Calculated properties

Task: estimate the PET-OMAD-S+D3(BJ) (machine-learned potential) result for Ga2Al3As2Sb3 [R3m].
Answer: second-order elastic constant C44 25.94 GPa, ν (Hill average) 0.292, empirically estimated Vickers hardness 4.308 GPa, isotropic aggregate V_P 4.509 km/s, polycrystalline shear wave velocity 2.445 km/s and Debye temperature from elastic constants 275.6 K

Task: estimate the r2SCAN+SOC result for the (101̄0) surface plane of NbIr₃ [P6₃/mmc] (9.6-Å-thick slab).
Answer: electronic density of states near the Fermi level (within about 0.2 eV) 0.812 states/eV per atom

Task: estimate the MACE-MPA-0 (machine-learned potential) result for ZrInSb₂ [Amm2].
Answer: lowest zone-center optical phonon frequency (negative if imaginary) 67.26 1/cm

Task: estimate the MS2 result for a neutral Mo vacancy (V_Mo) (site 1 of 2) in molybdenum mononitride [P6₃/mmc] (32-site supercell).
Answer: electronic density of states near the Fermi level (within about 0.4 eV) 0.355 states/eV per atom

Task: estimate the r2SCAN meta-GGA result for Al3N2As [Cmc21] (remark: doubtful).
Answer: harmonic mean of the directional hole effective masses 0.996 m₀

Q: What does SCAN+rVV10 give for the (100) surface plane of CaRhGeSi₂ [I4mm] (4.2-Å-thick slab)?
A: The calculated energy gap is 0.00 eV.

Q: What does r2SCAN+SOC give for Ge at the In position (Ge_In) in Co₄InSe₈ [F4̄3m] (1 in every 4 substituted)?
A: The electronic density of states near the Fermi level (within about 0.4 eV) is 0.482 states/eV per atom.

Task: estimate the HISS result for the (100) surface plane of calcium metaplumbate [Pnma] (11.8-Å-thick slab).
Answer: ionization potential 7.47 eV

Q: What does rVV10 give for Ga5Al3TeSe7 [P3m1]?
A: The calculated largest energy gap near the Fermi level is 0.260 eV and the calculated E_gap (HOMO-LUMO) is 0.260 eV.

Task: estimate the r2SCAN meta-GGA result for Cd substituting for Mn in Heusler MnCo2Si [Fm-3m] (12.5% Cd).
Answer: electronic density of states near the Fermi level (within about 0.4 eV) 0.405 states/eV per atom, spin polarization ratio near the Fermi energy 46.44 %, M_tot per cell 35.02 Bohr magnetons and largest local magnetic moment (spin contribution) 3.190 Bohr magnetons

Q: What does SCAN+rVV10 give for Cu at the Ru position (Cu_Ru) in Ru₂NiB₂ [P4/mbm] (1 in every 16 substituted) (remark: doubtful: it includes the strain energy of another functional's geometry)?
A: The energy of substitution is 0.70 eV.

Q: What does GGA-PBEsol give for BaCa₂Mg₉ [R3̄m]?
A: The bulk modulus K is 30 GPa.

Task: estimate the r2SCAN+D3(BJ)-ATM result for the (100) surface plane of ordered Hg₀.₇₅Zn₀.₂₅Te [I4̄2m] (6.4-Å-thick slab) (remark: doubtful: the cells may differ in a second way, such as a distortion that only some of them made, so their differences needn't come from the stated change).
Answer: E_vac − E_CBM 4.20 eV

Q: What does HSE06 hybrid DFT give for the (010) surface plane of dihafnium nitride [Pnnm] (5.4-Å-thick slab)?
A: The work function Φ is 3.62 eV.

Task: estimate the r2SCAN meta-GGA result for ordered In₀.₈₇₅Ga₀.₁₂₅As₀.₈₇₅Sb₀.₁₂₅ [Cm].
Answer: lattice parameter a 12.19 Å, cell parameter along the b axis 8.645 Å and unit cell dimension c 8.649 Å

Q: What does r2SCAN+rVV10 give for Mn substituting for Co in Sr2CoTaO6 [Fm-3m] (1 in 4)?
A: The M_tot per cell is 14 Bohr magnetons and the largest local magnetic moment (spin contribution) is 2.955 Bohr magnetons.

Task: estimate the HSE06+D3 result for ZrOHBr [R3m].
Answer: volume 14.8 A^3/atom

Task: estimate the SCAN result for S at the As position (S_As) in β-diarsenic tritelluride (1 in every 14 substituted) (remark: doubtful: it includes the strain energy of another functional's geometry).
Answer: energy of substitution 0.99 eV

Task: estimate the GGA-PBEsol result for a neutral Zn-on-S antisite (Zn_S) (next to 3 Cr and 1 Zn) in Cr₄ZnGaS₈ [I4̄m2] (28-site supercell).
Answer: electronic density of states near the Fermi level (within about 0.4 eV) 0.369 states/eV per atom, spin polarization ratio near the Fermi energy -30.90 %, M_tot per cell 22.01 Bohr magnetons and largest local magnetic moment (spin contribution) 2.619 Bohr magnetons

Task: estimate the HSE06 hybrid DFT result for a neutral Mg vacancy in Mg3Y3IrCuZn [P3] (27-atom cell).
Answer: electronic density of states near the Fermi level (within about 0.4 eV) 0.649 states/eV per atom

Task: estimate the r2SCAN-L result for ScPd₅Te [P4/mmm].
Answer: electronic density of states near the Fermi level (within about 0.4 eV) 0.377 states/eV per atom

Task: estimate the AM05 result for the (11-20) surface of Co2AuCu3Sn6 [P312] (10.6 Å film).
Answer: work function Φ 4.13 eV

Task: estimate the r2SCAN meta-GGA result for the (100) surface plane of MgLu₂Ge₂ [P4/mbm] (10.6-Å-thick slab).
Answer: work function Φ 3.13 eV

Q: What does HSE06 hybrid DFT give for a (0001) surface slab of MnPt₂Ni₉ (around 12 Å thick, {111} surface in the parent cubic setting, substitutional Pd on the outermost Ni sites) (remark: doubtful)?
A: The electronic density of states near the Fermi level (within about 0.2 eV) is 0.253 states/eV per atom.

Task: estimate the r2SCAN meta-GGA result for La at the Ba position (La_Ba) in BaSrGeO₄ [P2₁/m] (doped with 12.5% lanthanum).
Answer: lattice parameter a 5.834 Å, cell parameter along the b axis 5.952 Å, unit cell dimension c 7.226 Å, average nearest-neighbor distance at the 8-coordinate dopant site 2.716 Å and change in average atomic volume -0.381 %

Task: estimate the HSE06 hybrid DFT result for the (001) surface plane of lithium alanate [I4₁/a] (7.8-Å-thick slab).
Answer: film thickness t from the outermost nuclear positions 6.940 Å and minimum interatomic distance 1.627 Å

Task: estimate the r2SCAN meta-GGA result for the (100) surface plane of Ti₈In [I4/mmm] (13.3-Å-thick slab).
Answer: surface formation energy 2.26 J/m²

Task: estimate the GGA-PBEsol result for A15 Nb₃Pt [Pm3̄n].
Answer: electronic density of states near the Fermi level (within about 0.4 eV) 1.094 states/eV per atom

Task: estimate the rVV10 result for an ultrathin sheet of germanium monophosphide [R3m] (N = 2 layers).
Answer: cleavage energy E_cl 0.40 J/m²

Task: estimate the HSE06 hybrid DFT result for the (101̄0) surface plane of MgLa₃Zn₄ [R3̄m] (5.8-Å-thick slab).
Answer: work function Φ 3.12 eV

Q: What does GGA-PBEsol give for NaMn₃O₆ [C2/m]?
A: The net magnetization is 0.80 μ_B/atom.

Task: estimate the DFT-LDA result for La at the Ti position (La_Ti) (6-fold site) in titanium(II) oxide [P6̄2m] (1 in every 18 substituted).
Answer: electronic density of states near the Fermi level (within about 0.4 eV) 0.187 states/eV per atom